1. HgCdTe2 (Cm): r2SCAN+rVV10 elastic modulus c$_{44}$ 17.4 GPa, elastic modulus c$_{55}$ 14.3 GPa, elastic modulus c$_{66}$ 9.9 GPa, elastic modulus c$_{15}$ 2.1 GPa, elastic modulus c$_{25}$ 4.7 GPa, elastic modulus c$_{35}$ -6.6 GPa
2. Ti$_4$AsPN$_2$ (P$\bar{6}$m2): DFT-r2SCAN elastic modulus c$_{11}$ 329 GPa, elastic modulus c$_{12}$ 115 GPa, elastic modulus c$_{13}$ 134 GPa, elastic modulus c$_{33}$ 382 GPa, elastic modulus c$_{44}$ 171 GPa
3. NiInB₂O₆ (P-1): r2SCAN+U elastic modulus c$_{11}$ 367 GPa, elastic modulus c$_{12}$ 127 GPa, elastic modulus c$_{13}$ 99.8 GPa, elastic modulus c$_{22}$ 309 GPa, elastic modulus c$_{23}$ 92.4 GPa, elastic modulus c$_{33}$ 208 GPa
4. InHf2Te4 (P2/m): r2SCAN+rVV10 elastic modulus c$_{46}$ 10.1 GPa